{"formula": "trigonal V2N (divanadium nitride)", "sg": "P-31m", "case": "zinc diffusion via vacancies, on V's site, paired with a vacancy of V", "xc": "DFT (r2SCAN)", "remark": "a structure wasn't relaxed in its final electronic state", "zinc Bader net charge in the minimum-energy state [e]": 0.45, "magnetic moment of Zn in the lowest-energy state [Bohr magnetons]": 0, "relaxation volume Ω_rel of the lowest-energy state [Å^3]": -1.3, "closest Zn-N contact in the lowest-energy structure [Å]": 2.07, "closest Zn-V contact in the lowest-energy structure [Å]": 2.68}